Q: What does DFT (r2SCAN) give for Hf2MgN3(10-12) surface [P-3m1, #164]?
A: The vacuum work function is 2.1 eV.